pristine bixbyite In<sub>2</sub>O<sub>3</sub>(111) surface, ligand transfer O* + TiF4 → O-TiF3* + F*, which hands F to a top In atom (originally bonded to 5 O), 1.78 nm² surface cell; r2SCAN+rVV10; Bader charge of the reacting In at the TS: 1.93 e; Bader charge of the reacting O at the TS: -1.21 e; Bader charge of the reacting Ti at the TS: 2.38 e; Bader charge of the reacting F at the TS: -0.80 e